Calculated properties

compound	case	functional	remark	energy relative to AbC AbA stacking [meV per unit cell]	d_int (distance between the layers' facing atomic planes) [Å]	potential step ΔV (upper minus lower vacuum) [mV]	interlayer shear mode (SM) frequency for rigid layers [cm⁻¹]	interlayer breathing mode frequency in the rigid-layer approximation [cm⁻¹]
parallel bilayer of H-WTe2 on ZrS2 in AbC BcB stacking	stacking sequence read from the bottom up, capital letters denote anions, lattice-matched by strain	DFT (LDA)	not checked against measurements; rough, as the gap is nearly or fully closed	28.39	3.086	568.8	14.8	34.9